Computed values

crystal  case  functional  remark  solution energy at the most stable site (per atom, from triplet O2 gas) [eV]
one oxygen atom introduced into the amorphous Ru₄₆W₂₈N₂₆ structure  in one cell, at the most stable site, with nearby atoms W 2.00, Ru 2.07, W 2.07, W 2.21 Å away, without zero-point energy  RPBE on rescaled r²SCAN geometries  not checked against measurements; the glass itself settled at a site, which makes this unsure; a most stable site has a host atom moved to another place, and a lower one may have been missed; a learned potential made the glass  -1.73